a mean-field microkinetic model on r2SCAN+rVV10//rev-vdW-DF2 (worse than guessing on published processes) gives thermal ALD of Ir on Ir(111) from Ir(EtCp)(cod), then (CH3)2NNH2 (doses: 10 Pa for 2 s then 100 Pa for 10 s, with 5 s purges, cod: 1,5-cyclooctadiene) (remark: this model missed its lab check; the model has no sink for the precursor's carbon, so any that stays limits growth; no growth of Ir, with solid C favoured; that may be false, as this functional puts deposition too far uphill) a net growth per cycle of iridium at a deposition temperature of 100 °C of 0.00 atoms/nm², a net growth per cycle of iridium at a deposition temperature of 200 °C of 0.00 atoms/nm², a net growth per cycle of iridium at a deposition temperature of 300 °C of 0.00 atoms/nm² and a net growth per cycle of iridium at a deposition temperature of 400 °C of 0.00 atoms/nm².